Simulation summary

C at an interstitial site near the interface of nitrided SiO<sub>2</sub> on 4H-SiC(11-20), in a-SiO<sub>2</sub>, 5.3 Å from interface 2, bonded to 1 O + 1 Si for q = +2 and 1 O + 2 Si for q = -1 by HSE06 hybrid DFT (remark: one site in one model; one charge is only metastable; includes a wider rearrangement of the stack; this method missed its lab check) => vertical (+1 → 0) level relative to the valence band maximum of 4H-SiC 1.10 eV, energy gained by relaxing the defect in charge state 0 from the geometry of charge state +1 1.22 eV, mass-weighted atomic displacement on charge capture or emission, ΔQ (+1/0) 2.0 amu^½ Å